Simulation summary

* am-InGaZnO$_{4}$, O atom (bonded to 1 Ga and 3 Zn; 3.77 Å from the defect) at an O vacancy (charge 0; the missing O was bonded to 2 In, 1 Ga and 1 Zn; nearest metals In at 1.8 Å, Zn at 1.9 Å, Ga at 2.2 Å, In at 2.7 Å and Zn at 3.2 Å): HSE06 on r2SCAN geometries (remark: such values missed their lab check; a learned potential made the glass) C_Q (e²qQ/h) of ¹⁷O 5.01 MHz